Computed values

- wurtzite aluminum nitride in P6$_{3}$mc, No. 186, $\mathrm{Si_{Al}}$, lowest-energy configuration for each charge state: hybrid DFT (HSE06) (remark: not checked against measurements) change in formation energy at a hydrostatic volume change of -1.5% (charge -1, Fermi level at the valence band top) 56 meV, change in formation energy at a hydrostatic volume change of +1.5% (charge -1, Fermi level at the valence band top) -68 meV, change in formation energy at -2% biaxial strain in the (001) plane (charge -1, Fermi level at the valence band top) 91 meV, change in formation energy at -1% strain under uniaxial stress along [100] in the most favourable orientation (charge -1, Fermi level at the valence band top) 10 meV, change in formation energy at +1% strain under uniaxial stress along [100] in the most favourable orientation (charge -1, Fermi level at the valence band top) -58 meV
- bare Mo(110), ordered monolayer of the alkyne C14H26 (R-C≡CH → RCC* + ½ H2, R = dodecyl), 3.58 molecules per nm², 1 per cell: rev-vdW-DF2 (remark: this kind of calculation missed its lab check; such changes were mostly too negative) change in work function on coating -0.85 eV
- NH$_{2}$NH on Ir(111): rev-vdW-DF2 net Bader charge on the adsorbate -0.12 e, work function change on adsorption (one adsorbate per 1.03 nm²) -1.24 eV, highest harmonic wavenumber of the adsorbate 3364 cm-1
- amorphous InGaZnO$_{4}$ surface with an OH density of 6.9 nm⁻², reaction HfCl4 → HfCl3* + Cl* at a full inhibitor layer of aniline (bound by aniline + OH* → C6H6N* + H2O; 4.3 per nm²), less one molecule per cell,, in-plane cell area 1.16 nm²: HSE06-D3(BJ)//r2SCAN+rVV10 (remark: not checked against measurements; from a constrained structure, not a true saddle; one patch of a glass that a learned potential made; the slab has a lower form) transition-state energy (relative to the separated reactants) -0.72 eV, activation barrier (from the adsorbed state) 0.66 eV, shift of the transition-state energy by the inhibitor (inhibited less uninhibited surface, each at its best site) 1.14 eV
- N_O in amorphous Ga-Zn oxide (Ga:Zn = 5:1), charge -1, as a nitride ion, with N bonded to Ga at 1.79 Å, Ga at 1.85 Å, Ga at 1.86 Å: DFT (r2SCAN) (remark: a learned potential made the glass) highest harmonic wavenumber of the defect's atoms, with the host held 863 cm-1, Bader charge of that N -1.59 e
- gas-phase abstraction Ru(C6H6)(chd) + CH3 → Ru(cyclo[CH2CHCHCHCHCH])(C6H6) + CH4, chd: 1,3-cyclohexadiene: ωB97X-D3(BJ) C-H distance (reacting bond in the first reactant) 1.10 Å, C-H Mayer bond order (reacting bond in the first reactant) 0.94, Hirshfeld charge on the Ru in the first reactant 0.32 e, Hirshfeld charge on the C at the reaction site in the first reactant -0.08 e
- hydroxylated α-Al$_{2}$O$_{3}$(0001) (15.3 bridging OH/nm²), C atom (bonded to 3 H and O; one of 4 alike) of intact adsorbed Hf(OMe)4, 0.73 nm⁻² coverage: r2SCAN ΔSCF on r2SCAN+rVV10 geometries (remark: its lab check passed, but had no case like this) core-level C 1s binding energy (from the vacuum level of the adsorbate-free surface, calibrated to one measured line) 289.92 eV
- CHOH* → CH* + OH* on Ru(0001): r2SCAN+rVV10//rev-vdW-DF2 (remark: the same calculation in rev-vdW-DF2 missed its lab check) activation barrier from the adsorbed reactant 0.38 eV
- bare RuAl(110) surface, O atom (bonded to H and C, and to Ru of the surface) of intact adsorbed acetic acid, 1.00 nm⁻² coverage: r2SCAN+rVV10 bond length O-H 0.97 Å, bond length O-C 1.44 Å, bond length O-Ru (to the surface) 2.25 Å, height above the adsorbate-free surface's top heavy atom 2.2 Å
- (010)-oriented NiSi (Pnma axes, b shortest) with 7.1 chlorine atoms per square nanometer adsorbed on its previously bare surface, reaction Cl(g) → Cl(surface), 1.13 nm² slab cell: rev-vdW-DF2//r2SCAN+rVV10 (remark: not checked against measurements; a rebuilt layer, which a real surface needn't reach; the starting surface has a lower form) mean reaction energy (from zero up to this coverage) -3.42 eV
- trigonally bonded (sp²) a-BN, one N2 molecule, at one cell's bottleneck, in a ring of 5 B and 5 N atoms, centred 1.93 Å from the nearest atom of the undisturbed glass, closest contact N to B 1.95 Å: r2SCAN on r2SCAN+rVV10 geometries (remark: not checked against measurements; the glass is a bond-switching model; for the intact gas, which may also react with the glass) barrier to permeation (highest point of the easiest path through the glass, relative to the free gas) 5.84 eV, barrier to diffusion (highest point of the easiest path through the glass, relative to the lowest site) 5.95 eV
- gas-phase reaction Si(nPr)(OMe)3 + NH3 → Si(NH2)(OMe)3 + C3H8: ωB97M-V//PBE0-D3(BJ) (remark: not checked against measurements; the barrier from the reactants' complex may be much higher) activation enthalpy at 298 K (one step, from separated reactants) 205.6 kJ/mol, Gibbs energy of activation at 298 K and 1 bar (one step, from separated reactants) 262 kJ/mol, Gibbs energy of activation at 500 K and 1 bar (one step, from separated reactants) 298 kJ/mol, Gibbs energy of activation at 700 K and 1 bar (one step, from separated reactants) 331 kJ/mol
- amorphous SiO$_{2}$ slab with 4.1 Si-bound CH$_{3}$ groups per nm² of surface, etch step (*O)3Si(CH3) + HF(g) + HF(g) → (*O)2SiF(CH3) + *OH + HF(g) (HF breaking the Si-O back bond, with a second HF as the proton's relay), at the silicon atom originally bound to oxygen at 1.62, 1.64 and 1.67 Å and to carbon at 1.85 Å, with the 1.62 Å bond being cleaved, 1.45 nm² slab model: r2SCAN+rVV10 (remark: not checked against measurements; a better way to the gas may need less; may include the release of crowding strain; one patch of a glass that a learned potential made; one site of one small amorphous model) desorption energy of the gaseous product 0.40 eV
- Ir(CH3C(O)CHC(CH2)O)(acac)2 adsorbed on Si-terminated IrSi(011) (axes b < a < c), acac: acetylacetonate: rev-vdW-DF2 longest C-O bond length within the adsorbate 1.46 Å
- amorphous In-Zn-O with In:Zn = 1:1, In atom (bonded to 5 O; 2.26 Å from the defect) at an O vacancy (charge +2; the missing O was bonded to 4 In; nearest metals In at 2.1 Å, In at 2.3 Å, In at 2.6 Å, In at 2.7 Å and Zn at 3.0 Å): LAK on r2SCAN geometries (remark: such values missed their lab check, which had only other elements; a learned potential made the glass; includes a lasting rearrangement of the glass) quadrupole coupling C_Q of ¹¹⁵In 142 MHz
- amorphous-phase Ga$_{2}$O$_{3}$, Ga atom (bonded to 4 O at 1.80 to 1.85 Å), no defects, quench #2: r2SCAN with semicore states (remark: such values missed their lab check; a learned potential made the glass) quadrupole coupling C_Q of ⁷¹Ga 21.2 MHz
- HfF4(100), reaction Hf(CO)2* + 4 F* → Hf vacancy + HfF4(CO)2(g) at a top Hf atom (originally bonded to 6 F), 1.52 nm² cell: HSE06-D3(BJ)//r2SCAN+rVV10 (remark: not checked against measurements) desorption energy of the etch product 3.37 eV
- Ge(100)-2×1 covered by OH and H (one each per dimer), same-side OH arrangement along the dimer row, reaction O-H* + GaMe3 → O-GaMe2* + CH4 (first ligand exchange), in-plane supercell area 1.28 nm²: transition-state theory on ωB97M-V//r2SCAN+rVV10 with a CCSD(T) cluster correction (remark: r2SCAN+rVV10 missed its lab check on barriers) log10 of the rate of crossing the barrier in s⁻¹ (from the gas at 1 Torr, per free site, 200 °C) -1.2, log10 of the rate of crossing the barrier in s⁻¹ (from the gas at 1 Torr, per free site, 300 °C) -1.0, log10 of the rate of crossing the barrier in s⁻¹ (from the gas at 1 Torr, per free site, 400 °C) -0.8, log10 of the rate constant of crossing the barrier in s⁻¹ (from the adsorbed state, 100 °C) -2.3, log10 of the rate constant of crossing the barrier in s⁻¹ (from the adsorbed state, 200 °C) 0.9, log10 of the rate constant of crossing the barrier in s⁻¹ (from the adsorbed state, 300 °C) 3.0
- beta-Si3N4 in P63/m, interstitial Ti, net spin 2 μB at charge 0 and 1 μB at charge -1, in a metastable form at charge 0: hybrid DFT (HSE06) (remark: one charge is never the lowest (negative U); such values missed their lab check) relaxation energy (charge 0, from the geometry of charge -1) 1.05 eV, Huang Rhys factor (charge 0, from the geometry of charge -1) 28, effective phonon energy (charge 0, along the 0/-1 configuration coordinate) 33 meV, relaxation energy (charge -1, from the geometry of charge 0) 0.80 eV, Huang Rhys factor (charge -1, from the geometry of charge 0) 21, effective phonon energy (charge -1, along the 0/-1 configuration coordinate) 31 meV
- CH$_{3}$C(CH)NC(CH$_{3}$)(O)NC(CH$_{2}$)CH$_{2}$* → CH$_{3}$C(CH)NC(CH$_{3}$)O* + CH$_{2}$C(CH$_{2}$)N* on Cu(111): rev-vdW-DF2 (remark: this method missed its lab check) activation barrier from the adsorbed reactant 0.34 eV
- aqueous conversion of [La(NO3)(H2O)7]²⁺ (square antiprismatic, singlet, ligand bound by 1 O) to [La(NO3)(H2O)7]²⁺ (capped square antiprismatic, singlet, ligand bound by 2 O), ligand, in any protonation state: nitrate: r2SCAN-D4/SMD//B3LYP-D4 with no outer waters (remark: not checked against measurements) standard Gibbs energy change at 25 °C -10.4 kJ/mol
- 2H-WS2 (P63/mmc) with V on 4.17% of the W sites (7.7×10²⁰ cm⁻³), bulk layered crystal, periodic array of neutral dopants, at the undoped r2SCAN+rVV10 lattice, no spin-orbit coupling: HSE06 on r2SCAN+rVV10 geometries (remark: not checked against measurements) energy of the conduction valley at 0.25 of the way from K to H relative to the band edge (undoped host) 0.122 eV, change on doping in the energy of the conduction valley at 0.25 of the way from K to H relative to the band edge -0.045 eV
- silicon at the coincidence-lattice interface of molybdenum (110) with the titanium-terminated (111) face of TiN, areal solute density 1/0.98 nm⁻², commensurate 14:13 surface cells, θ = 0.8°, ε(TiN) = 0.2%, -2.7%: DFT (r2SCAN) (remark: this method missed its lab check; an idealized interface, with no sites tried inside the TiN) Rice-Wang change in the work of separation per solute atom (negative if embrittling) (solute on the TiN fracture surface) 0.56 eV, change in the work of separation per area (solute on the TiN fracture surface) 0.09 J/m²
- Mg$_{3}$Ru$_{2}$ in P4$_{1}$32, No. 213, relaxed using the r2SCAN functional: r2SCAN with spin–orbit coupling + Boltzmann transport with a constant mean free path (remark: not checked against measurements) transverse orbital magnetoresistance Δρ/ρ (averaged over three axes, with field times mean free path at 100 T nm) 1.4 %, transverse orbital magnetoresistance Δρ/ρ (averaged over three axes, with field times mean free path at 1000 T nm) 43 %, longitudinal orbital magnetoresistance Δρ/ρ (averaged over three axes, with field times mean free path at 100 T nm) 0.52 %, longitudinal orbital magnetoresistance Δρ/ρ (averaged over three axes, with field times mean free path at 1000 T nm) 9.8 %